Simulation summary

Task: estimate the DFT-HSE06 result for a substitutional Mn impurity at the Zn site in ZnInGaO4 [R3m] (ordered model, charge +1, 4 unpaired electrons) (remark: its small supercell probably lowers the symmetry).
Answer: minimum principal value of the onsite force-constant tensor Φ_ii of the manganese atom 14.2 eV/Å², intermediate principal value of the onsite force-constant tensor Φ_ii of the manganese atom 14.4 eV/Å² and on-site force constant of Mn along the stiffest direction 21.8 eV/Å²